First-principles data

formula & system & theory & remark & result \\
\hline
Si(100)-(2×1):H with H–Si–Si–H dimers & surface Si atom (bonded to 3 Si, and to Si of the adsorbate; level with the adsorbate-free surface's top heavy atom) beside the adsorbed product of the step Si-H* + SiH3(NiPr2) → Si-SiH3* + HNiPr2, 0.85 nm⁻² coverage & r²SCAN ΔSCF on r²SCAN+rVV10 geometries & its lab check passed, but had no case like this; the product may have lower forms & binding energy Eb of the silicon 2p3/2 level with respect to the vacuum level of the surface without adsorbates (calibrated to one measured line) 103.94 eV; Si 2p3/2 CLS relative to the substrate component 0.09 eV; initial-state contribution to the substrate-referenced silicon 2p3/2 binding-energy shift -0.06 eV; Si 2p3/2 final-state shift vs. the substrate line 0.15 eV \\
amorphous SiO2 with 4.1 OH per nm² & surface Si atom (bonded to 4 O, and to O of the adsorbate; 1.5 Å below the adsorbate-free surface's top heavy atom) beside intact adsorbed AlMe2(OiPr), coverage 0.69 per nm² & PBEsol ΔSCF on r²SCAN+rVV10 geometries & its lab check passed, but had no case like this; one small patch, and a learned potential made the glass; the surface is metastable, as it has a lower form; at best metastable, as a reacted form is lower & binding energy Eb of the silicon 2p3/2 level with respect to the vacuum level of the surface without adsorbates (calibrated to one measured line) 109.00 eV; Si 2p3/2 CLS relative to the substrate component 0.42 eV \\